Computed values

SrTe$_2$F$_{11}$ [Ibam] was studied in r2SCAN, where its energy above hull equals 92 meV/atom, its cohesive energy equals 3.72 eV/atom, its density equals 3.78 g/cm³ and its formation energy with spin-orbit coupling equals -2.568 eV/atom. SrPdAuAl$_2$ [P4/nmm] was studied in r2SCAN, where its states at Fermi level with spin-orbit coupling equals 0.53 per eV per atom. Within r²SCAN shifted to the HSE06 gap, Ba$_4$Sn$_3$O$_{10}$ [Cmce] is found to have a refractive index at 589 nm (along a) of 1.92, a refractive index at 589 nm (along b) of 1.97 and a refractive index at 589 nm (along c) of 1.92. Zr$_3$MnCo$_7$Ir [R3m] was studied in r2SCAN, where its sizes of spin moments (with spin-orbit coupling, Mn) equals 3.97 μB, its sizes of spin moments (with spin-orbit coupling, Ir) equals 0.40 μB and its net spin moment (with spin-orbit coupling) equals 12.78 μB per formula unit. Rb2LiScCl6 [Fm-3m] was studied in r²SCAN+rVV10 shifted to the HSE06 gap, where its onset of direct absorption at 10 per μm equals 5.72 eV, its direct absorption at 589 nm equals 0.00 per μm and its efficiency of an ideal solar cell 0.5 μm thick by direct absorption equals 0.0 %. MgRuSn4 [I4/mcm] was studied in r2SCAN, where its shear modulus equals 56.8 GPa, its Young's modulus equals 139 GPa, its Poisson ratio equals 0.23, its density equals 7.68 g/cm³, its hydrostatic bulk modulus equals 84.6 GPa and its universal anisotropy index equals 0.08. SrAg$_2$Sn$_2$ [C2/m] was studied in r2SCAN, where its calculated band gap equals 0.00 eV. Within r²SCAN+rVV10, Cs2NaSmCl6 [Fm-3m] is found to have an electron effective mass of 1.70 m_e. Within r2SCAN, Na2UHfN4 [P2/m] is found to have a distance to the next valence band of 0.54 eV. LaNiCuGa$_5$ [Imm2] was studied in r2SCAN, where its electrons per atom (filled shells, La 5d) equals 2.2, its band centre from the Fermi level (filled shells, La 5d) equals -2.72 eV, its electrons per atom (filled shells, La 4f) equals 0.2, its band centre from the Fermi level (filled shells, La 4f) equals -1.58 eV, its electrons per atom (filled shells, Ni 3d) equals 8.9 and its band centre from the Fermi level (filled shells, Ni 3d) equals -2.30 eV. Within r2SCAN, CrMnB [C2/c] is found to have a mean Bader basin volume (Cr) of 9.6 Å³, a mean Bader basin volume (Mn) of 10.1 Å³ and a mean Bader basin volume (B) of 8.7 Å³. ZrPd5Ga2 [I4/mmm] was studied in r2SCAN, where its elastic constant (C11) equals 227 GPa, its elastic constant (C12) equals 133 GPa, its elastic constant (C13) equals 163 GPa, its elastic constant (C33) equals 204 GPa, its elastic constant (C44) equals 89.9 GPa and its elastic constant (C66) equals 80.5 GPa. BaLa$_2$Ti$_3$O$_{10}$ [Cmcm] was studied in r2SCAN, where its energy above hull equals 0.0 meV/atom, its cohesive energy equals 6.84 eV/atom and its density equals 5.60 g/cm³. barium thiocyanate [C2/c] was studied in r2SCAN, where its hole mass (at 21° from a) equals 3.6 m_e, its hole mass (along b) equals 7.5 m_e and its hole mass (at 21° from the normal to the ab plane) equals 21 m_e. LiTl$_2$VCl$_6$ [C2/m] was studied in r²SCAN+U+rVV10, where its electron mass (along b) equals 3.8 m_e and its electron mass (at 4° from [101]) equals 49 m_e. Rb2CO3 [P21/c] was studied in HSE06, where its calculated least direct gap equals 5.31 eV and its calculated band gap with spin-orbit coupling equals 5.31 eV.